Simulation summary

According to AM05, LiYLuF7 (Amm2) has an electron effective mass m* of 0.67 mₑ.

At the optB86b-vdW level, monoclinic strontium gold bismuth oxide Sr<sub>2</sub>AuBiO<sub>6</sub> (C2/m) (remark: doubtful) shows an electron effective mass m* of 0.69 mₑ.

At the AK13 level, CaGa2Te4 (P-42m) shows an electron effective mass m* of 0.35 mₑ.

According to rVV10, monoclinic Pb<sub>2</sub>CaBr<sub>2</sub>Cl<sub>4</sub> (Cm) has an electron effective mass m* of 0.61 mₑ.

According to r2SCAN meta-GGA, orthorhombic BaGe<sub>2</sub>O<sub>3</sub> (Imma) has an electron effective mass m* of 0.40 mₑ.

According to r2SCAN meta-GGA, monoclinic Mg<sub>2</sub>CdRbCsO<sub>4</sub> (Cm) has an electron effective mass m* of 0.36 mₑ.

At the DFT (PBEsol) level, tetragonal tristrontium aluminate (I4/mmm) shows an electron effective mass m* of 0.55 mₑ.

According to r2SCAN+D3(BJ), monoclinic Bi<sub>2</sub>Ba<sub>2</sub>O<sub>2</sub>Se<sub>3</sub> (C2/m) (remark: doubtful) has an electron effective mass m* of 0.38 mₑ.